DFT results

At the r2SCAN meta-GGA level, Gd12BiTa3O28 (C2/m) shows a crystal density of 8.46 g/cm^3, an energy above the convex hull of competing phases of 19 meV per atom and a cohesion energy of 6.93 eV/atom. At the vdW-DF3-opt2 level, ZrSnTe4 (Cmc21) shows a crystal density of 6.36 g/cm^3. At the r2SCAN+rVV10 level, rhombohedral La<sub>4</sub>BrCl<sub>3</sub> (R-3m, #166) shows a crystal density of 5.96 g/cm^3, a cohesion energy of 4.63 eV/atom and a DOS at E<sub>F</sub> of 0.483 per eV per atom. According to r2SCAN meta-GGA, monoclinic SrPd<sub>3</sub>Bi<sub>2</sub> (C2/m, #12) has a crystal density of 10.01 g/cm^3, an energy above the convex hull of competing phases of 6 meV per atom, a cohesion energy of 3.66 eV/atom and a DOS at E<sub>F</sub> of 0.45 per eV per atom. At the r2SCAN meta-GGA level, trigonal Hf<sub>6</sub>N (P-31m, #162) shows a crystal density of 13.10 g/cm^3, an energy above the convex hull of competing phases of 11 meV per atom, a cohesion energy of 6.74 eV/atom and a DOS at E<sub>F</sub> of 0.66 per eV per atom. At the r2SCAN meta-GGA level, PrPdHg5 (P4/mmm) shows a crystal density of 12.24 g/cm^3, an energy above the convex hull of competing phases of -4 meV per atom and a DOS at E<sub>F</sub> of 0.59 per eV per atom. At the r2SCAN meta-GGA level, cubic Cs<sub>2</sub>NaSmF<sub>6</sub> (Fm-3m, #225) shows a crystal density of 4.84 g/cm^3 and an energy above the convex hull of competing phases of 0 meV per atom. At the r2SCAN meta-GGA level, orthorhombic MnCo<sub>6</sub>Al<sub>5</sub> (Cmmm, #65) shows a crystal density of 6.60 g/cm^3, an energy above the convex hull of competing phases of 17 meV per atom, a cohesion energy of 4.58 eV/atom and a DOS at E<sub>F</sub> of 0.37 per eV per atom. At the r2SCAN meta-GGA level, CoTe7Se8O32 (P1) shows a crystal density of 4.64 g/cm^3, an energy above the convex hull of competing phases of 36 meV per atom and a cohesion energy of 3.62 eV/atom. At the r2SCAN meta-GGA level, triclinic Y<sub>6</sub>Bi<sub>17</sub>PtO<sub>36</sub> (P1, #1) shows a crystal density of 7.77 g/cm^3, an energy above the convex hull of competing phases of 96 meV per atom and a cohesion energy of 4.69 eV/atom. At the r2SCAN meta-GGA level, Hf3ZrC4 (Pm-3m) shows a crystal density of 11.08 g/cm^3, an energy above the convex hull of competing phases of 4 meV per atom, a cohesion energy of 7.97 eV/atom and a DOS at E<sub>F</sub> of 0.12 per eV per atom. At the r2SCAN+rVV10 level, orthorhombic RbPtSn<sub>2</sub> (Cmcm, #63) shows a crystal density of 7.57 g/cm^3, an energy above the convex hull of competing phases of 33 meV per atom, a cohesion energy of 3.94 eV/atom and a DOS at E<sub>F</sub> of 0.39 per eV per atom. According to r2SCAN meta-GGA, tetragonal Ga<sub>8</sub>Sn (I4/mmm, #139) has a crystal density of 6.54 g/cm^3, an energy above the convex hull of competing phases of 170 meV per atom, a cohesion energy of 2.72 eV/atom and a DOS at E<sub>F</sub> of 0.39 per eV per atom. At the r2SCAN meta-GGA level, orthorhombic BaYCuSe<sub>3</sub> (Cmcm, #63) shows a crystal density of 5.62 g/cm^3, an energy above the convex hull of competing phases of -60 meV per atom and a cohesion energy of 4.79 eV/atom. When TeF4 (P212121) is measured, the density is 4.21 g/cm³. According to r2SCAN+D4, TeF4 (P212121) has a crystal density of 4.59 g/cm^3 and an energy above the convex hull of competing phases of -193 meV per atom. Measurements on BaTiO3 (P63/mmc) find a density of 5.806 g/cm³ (hexagonal). At the r2SCAN+rVV10 level, hexagonal barium titanate shows a crystal density of 5.92 g/cm^3, an energy above the convex hull of competing phases of 9 meV per atom and a cohesion energy of 6.60 eV/atom.